Simulation summary

[DFT (LDA)] ZrTe (zirconium monotelluride) [#187]: density of states within about 0.4 eV of the Fermi level = 0.304 states/eV per atom
[DFT (PBEsol)] ZnIn₇ [#225], Mg_Zn defect, site fraction 1/4 (remark: doubtful): density of states within about 0.4 eV of the Fermi level = 0.530 states/eV per atom